Calculated properties

- rhombohedral NiCo3Mn (space group R3m): DFT-PBEsol atomic volume 10 Å3/atom
- collapsed tetragonal Fe2CaAs2, -2.4% isotropic strain within the (110) plane: LDA (VWN) computed energy gap 0.0 eV
- CdZn2O3 (space group Imm2), -1.5% biaxial strain in the (001) plane: DFT (r2SCAN) strain-induced change in total energy 1.469 meV per atom, half-trace of the in-plane stress tensor (compression negative) -1.223 GPa
- tetragonal PbCsBr2I (space group P4/mmm), -0.8% isotropic strain within the (100) plane: DFT (LDA) computed minimum direct band gap 1.190 eV